compound, space group, system, functional, remark, "formation energy relative to the most stable Zr site in the extreme Cu-rich limit, where a native defect has zero formation energy [eV]", "formation energy relative to the most stable Zr site in the extreme Al-rich limit, where a native defect has zero formation energy [eV]", "formation energy relative to the most stable Zr site, at the midpoint of the chemical potential range [eV]"
tetragonal CuAl2, "I4/mcm, #140", Zr substituting for Cu in an off-center position, RPBE, not checked against measurements; a host atom left its site as it relaxed; may depend on the cell's size, 2.49, 1.36, 1.92